{"formula": "B diffusion along the Σ3 (110) twist grain boundary in bcc Mo", "xc": "RPBE", "remark": "the same calculation in r2SCAN missed its lab check", "interstitial B migration energy along [1-12] [eV]": 1.58, "interstitial B migration energy along [1-1-1] [eV]": 1.82}
{"formula": "B diffusion along the Σ11 (113)[1-10] symmetric tilt grain boundary in fcc Ir", "xc": "DFT-r2SCAN", "remark": "this method missed its lab check", "interstitial B migration energy along [1-10] [eV]": 2.16, "interstitial B migration energy along [33-2] [eV]": 2.63}
{"formula": "B diffusion along the Σ17 (530)[001] symmetric tilt grain boundary in bcc W", "xc": "DFT-PBEsol", "remark": "the same calculation in r2SCAN missed its lab check", "interstitial B migration energy along [001] [eV]": 2.77, "interstitial B migration energy along [3-50] [eV]": 2.98}